DFT results

Ag<sub>2</sub>AuPt in #187 by PBEsol => density of states within about 0.2 eV of the Fermi level 0.341 states/eV per atom, mean Fermi velocity 9.256 10⁵ m/s, shear modulus (Hill average) 46.13 GPa, Young's modulus (Hill average) 126.8 GPa, elastic constant C11 263.9 GPa, elastic constant C12 147.4 GPa
WV<sub>2</sub>HfO<sub>10</sub> in #75, neutral vanadium vacancy (Vac<sub>V</sub>), 28-atom simulation cell, with respect to the elemental phases by mBEEF (remark: doubtful: it includes the strain energy of another functional's geometry) => formation energy 12.00 eV
Al<sub>5</sub>P<sub>3</sub>As<sub>2</sub> in #5, (100) slab, film thickness 4.4 Å by r²SCAN => surface energy 1.36 J/m2
AlCuPtMn in #216 by PBEsol => elastic constant C12 164.8 GPa, elastic constant C44 104.2 GPa, largest spin moment on one atom 3.478 μB, Poisson's ratio (Hill average) 0.399
LaCe3Ni4Bi4 in P-43m by PET-OMat-S (machine-learned potential) => volume 24.4 Å³/atom
Pd2GeSi in P4mm, (110) surface, 9.6 Å film by r²SCAN => mean distance to the nearest neighbour 2.462 Å, distance between the film's outermost nuclei 7.514 Å, shortest distance between two atoms 2.399 Å
Cu<sub>2</sub>AuPd<sub>5</sub> in #139, neutral N interstitial (N<sub>i</sub>), 32-atom simulation cell, with respect to the elemental phases by LDA (remark: doubtful: it includes the strain energy of another functional's geometry) => formation energy 0.81 eV
RbCsTe in #129, Te-site Sb (Sb<sub>Te</sub>), sublattice concentration 1/8 by r²SCAN => net spin moment of the cell 1 μB
WPtAu in P4/nmm, (100) surface, 6.9 Å film by TM => work function 4.82 eV
ZnAu<sub>2</sub>Pd<sub>9</sub> in #123 by r2SCAN+D3(BJ)+SOC => density of states within about 0.4 eV of the Fermi level 0.990 states/eV per atom
Cu<sub>2</sub>GeS<sub>2</sub>Se in #44, (010) slab, film thickness 5.6 Å by r²SCAN => surface energy 0.43 J/m2
ZrCs<sub>2</sub>Cl<sub>4</sub>Br<sub>2</sub> in #12, neutral Cs vacancy (V<sub>Cs</sub>), 36 atoms per supercell by PBEsol => net spin moment of the cell 1 μB, largest spin moment on one atom 0.081 μB
cubic perovskite rubidium cadmium trifluoride, Cd-site In (In<sub>Cd</sub>), sublattice concentration 1/7 by HSE06 => calculated widest gap near the Fermi level 4.836 eV, calculated gap between filled and empty levels 0.000 eV
K2N2F in P-1, P substituting for N, 1 in 14 by SOGGA (remark: doubtful: it includes the strain energy of another functional's geometry) => substitution energy 0.74 eV
Al<sub>5</sub>Cu<sub>5</sub>Co<sub>2</sub> in #156 by SevenNet-l3i5 (machine-learned potential) => elastic constant C44 50.17 GPa, Poisson's ratio (Hill average) 0.354
Hf5Ga in Cmmm, (010) surface, 6.5 Å film by r2SCAN+SOC => work function 4.03 eV
SnCuSb in #156, neutral Sn vacancy (V<sub>Sn</sub>), 27 atoms per supercell by PBEsol => density of states within about 0.4 eV of the Fermi level 0.439 states/eV per atom
GaIn<sub>4</sub>As<sub>4</sub>Sb in #8, (010) slab, film thickness 6.5 Å by PBEsol => calculated smallest direct gap 0.574 eV
AgPd<sub>2</sub>Ca<sub>3</sub> in #123, (110) slab, film thickness 7.5 Å by r²SCAN => surface energy 0.75 J/m2
AlInSrS<sub>4</sub> in #125 by HISS => volume 25.2 Å³/atom
CuPdBa<sub>2</sub>P<sub>2</sub> in #187 by PBEsol => bulk modulus 71 GPa
HfCuGe2 in P4/nmm, (101) surface, 3.5 Å film by rev-vdW-DF2 => work function 4.58 eV
CdSe, (10-10) film, about 11 Å thick, with S for the outermost Se by HSE06@PBE => calculated smallest direct gap 2.064 eV
PtLaBN in #129, (100) slab, film thickness 9.5 Å by LDA => calculated band gap 0.00 eV [experiment: bulk PtLaBN (P4/nmm): band gap 0 eV (a metal, no gap)]
InSnRbCl<sub>6</sub> in #149, (11-20) slab, film thickness 14.1 Å by MS1 => electron affinity 3.35 eV
Au<sub>5</sub>Ta in #189, (10-10) slab, film thickness 4.3 Å by optB88-vdW (remark: doubtful: it includes the strain energy of another functional's geometry) => surface energy 1.59 J/m2
sodium niobium oxide (phase Q), neutral O vacancy (V<sub>O</sub>) (site 2 of 4), 40 atoms per supercell by r²SCAN => largest shift of a host atom 0.237 Å
NiPdCoFe in #99 by HSE06 => density of states within about 0.2 eV of the Fermi level 0.411 states/eV per atom, spin polarisation near the Fermi level -47.31 %, largest spin moment on one atom 3.324 μB
Zr<sub>3</sub>GeO<sub>8</sub> in #121, Zr-site Ag (Ag<sub>Zr</sub>) (8-fold site), sublattice concentration 1/6 by r²SCAN => calculated widest gap near the Fermi level 3.956 eV, calculated gap between filled and empty levels 0.000 eV
Li<sub>2</sub>Cs<sub>3</sub>Br<sub>5</sub> in #8, Br-site S (S<sub>Br</sub>) (3-fold site), sublattice concentration 1/15 by PBEsol => substitution energy 2.76 eV
NbIr7 in Fm-3m, neutral Ir vacancy (next to 12 Ir), 32-atom cell by HISS => density of states within about 0.4 eV of the Fermi level 0.487 states/eV per atom
ScBaP in #129, (100) slab, film thickness 10.5 Å by r2SCAN+SOC => density of states within about 0.2 eV of the Fermi level 1.150 states/eV per atom